Calculated properties

In on Ga's site next to Mg on Ga's site in wurtzite GaN in P63mc (charge -1, Cs symmetry, local vibrational mode: the highest of 3, in a phonon gap) was studied in r²SCAN (remark: its lab check passed, but had no case like this), where its isotope shift of the harmonic wavenumber (²⁶Mg in place of ²⁴Mg at the defect's Mg) equals -5.7 cm-1.